Simulation summary

We ran DFT (PBE) on Ag2CuSn [Pmm2] and found that its longest distance from Cu to its first shell of neighbours is 3.015 Å.

When RhCu [Cmmm] is calculated with r2SCAN meta-GGA, the longest distance from Cu to its first shell of neighbours is 2.687 Å.

When Au3CuSn4 [Pmma] (+1% uniaxial strain along [001]) is calculated with DFT (PBEsol), the longest distance from Cu to its first shell of neighbours is 2.728 Å.

When AgCuO [Cmme] is calculated with DFT (PBE), the longest distance from Cu to its first shell of neighbours is 1.829 Å.

We ran r2SCAN meta-GGA on CuInSnO4 [Pmc21] (at 5 GPa) and found that its longest distance from Cu to its first shell of neighbours is 2.249 Å and its change in volume is -3.546 %.

When Cu4CoNiSn2 [Amm2] (-1.2% uniaxial strain along [001]) is calculated with DFT (PBE), the longest distance from Cu to its first shell of neighbours is 2.842 Å and the mean transverse strain is 0.396 %.

When CuGaI4 [P2/m] (at 4.5 GPa) is calculated with r²SCAN+D3(BJ), the longest distance from Cu to its first shell of neighbours is 2.748 Å and the change in volume is -12.51 %.

When CuO2 [Cmcm] (at 5 GPa) is calculated with r²SCAN+D3(BJ), the longest distance from Cu to its first shell of neighbours is 2.022 Å and the change in volume is -3.099 %.

We ran DFT (PBE) on NiCuZn2 [Pmmm] (+2.4% biaxial strain in the (010) plane) and found that its longest distance from Cu to its first shell of neighbours is 2.782 Å and its strain normal to the (010) plane is -4.111 %.

We ran DFT (PBE) on TiCuAl2 [Imm2] (+4.5% uniaxial strain along [010]) and found that its longest distance from Cu to its first shell of neighbours is 3.038 Å.

When CuCr2S2Te2 [Cm] (-0.75% biaxial strain in the (100) plane) is calculated with DFT (PBEsol), the longest distance from Cu to its first shell of neighbours is 2.539 Å and the strain normal to the (100) plane is 0.782 %.

When Mn2CuAl [Pmmm] is calculated with DFT (PBEsol), the longest distance from Cu to its first shell of neighbours is 2.679 Å.

When Cu2NiSn [Pm] (-0.5% uniaxial strain along [100]) is calculated with DFT (PBEsol), the longest distance from Cu to its first shell of neighbours is 2.835 Å and the mean transverse strain is 0.175 %.

When Hf4CoCu [C2/m] (+0.75% uniaxial strain along [010]) is calculated with DFT (PBE), the longest distance from Cu to its first shell of neighbours is 3.204 Å and the mean transverse strain is -0.243 %.

When InCu7O4 [C2/m] (-3% biaxial strain in the (001) plane) is calculated with r2SCAN meta-GGA, the longest distance from Cu to its first shell of neighbours is 1.847 Å.

We ran DFT (PBEsol) on Ag3Cu3Sn2 [Pm] (-3% biaxial strain in the (001) plane) and found that its longest distance from Cu to its first shell of neighbours is 3.103 Å and its strain normal to the (001) plane is 4.861 %.